Pt2ZnGa4 [R-3m] by DFT-r2SCAN => C_abs/V of a small sphere in water (400–700 nm) 21 μm²/μm³, C_abs/V of a small sphere in water (700–1350 nm) 3.6 μm²/μm³
orthorhombic HfCuZn2 [Cmcm, #63] by DFT-r2SCAN => C_abs/V of a small sphere in water (400–700 nm) 16 μm²/μm³, C_abs/V of a small sphere in water (700–1350 nm) 4.8 μm²/μm³
hexagonal ZrPdGa [P63/mmc, #194] by DFT-r2SCAN => C_abs/V of a small sphere in water (400–700 nm) 14 μm²/μm³, C_abs/V of a small sphere in water (700–1350 nm) 4.9 μm²/μm³
TiV2Pt [P42/mmc] by DFT-r2SCAN => C_abs/V of a small sphere in water (400–700 nm) 12 μm²/μm³, C_abs/V of a small sphere in water (700–1350 nm) 2.7 μm²/μm³
tetragonal CaZrZn2 [P4/mmm, #123] by DFT-r2SCAN => C_abs/V of a small sphere in water (400–700 nm) 18 μm²/μm³, C_abs/V of a small sphere in water (700–1350 nm) 5.7 μm²/μm³
rhombohedral La2NiTe [R-3m, #166] by r2SCAN+rVV10 => C_abs/V of a small sphere in water (400–700 nm) 13 μm²/μm³, C_abs/V of a small sphere in water (700–1350 nm) 11 μm²/μm³
Co2Al [Cmcm] by DFT-r2SCAN => C_abs/V of a small sphere in water (400–700 nm) 19 μm²/μm³, C_abs/V of a small sphere in water (700–1350 nm) 6.4 μm²/μm³
orthorhombic Sr3Pt2Ga9 [Immm, #71] by DFT-r2SCAN => C_abs/V of a small sphere in water (400–700 nm) 16 μm²/μm³, C_abs/V of a small sphere in water (700–1350 nm) 4.8 μm²/μm³
monoclinic Sc3Au4Ga2 [C2/m, #12] by DFT-r2SCAN => C_abs/V of a small sphere in water (400–700 nm) 18 μm²/μm³, C_abs/V of a small sphere in water (700–1350 nm) 6.6 μm²/μm³
tetragonal IrZnSn [P4/nmm, #129] by DFT-r2SCAN => C_abs/V of a small sphere in water (400–700 nm) 11 μm²/μm³, C_abs/V of a small sphere in water (700–1350 nm) 8.5 μm²/μm³
orthorhombic PdAsS [Pmn21, #31] by DFT-r2SCAN => C_abs/V of a small sphere in water (400–700 nm) 14 μm²/μm³, C_abs/V of a small sphere in water (700–1350 nm) 8.1 μm²/μm³
Sc2VFe3 [P63/mmc] by DFT-r2SCAN => C_abs/V of a small sphere in water (400–700 nm) 13 μm²/μm³, C_abs/V of a small sphere in water (700–1350 nm) 4.7 μm²/μm³
orthorhombic ZrNb2Ge [Cmcm, #63] by DFT-r2SCAN => C_abs/V of a small sphere in water (400–700 nm) 13 μm²/μm³, C_abs/V of a small sphere in water (700–1350 nm) 4.2 μm²/μm³
hexagonal Lu6MoSb2 [P-62m, #189] by r2SCAN+rVV10 => C_abs/V of a small sphere in water (400–700 nm) 16 μm²/μm³, C_abs/V of a small sphere in water (700–1350 nm) 4.9 μm²/μm³
Mg2Pd2CuZn5 [P4/mbm] by DFT-r2SCAN => C_abs/V of a small sphere in water (400–700 nm) 18 μm²/μm³, C_abs/V of a small sphere in water (700–1350 nm) 2.0 μm²/μm³
ScMgAu2 [Fm-3m] by DFT-r2SCAN => C_abs/V of a small sphere in water (400–700 nm) 31 μm²/μm³, C_abs/V of a small sphere in water (700–1350 nm) 2.7 μm²/μm³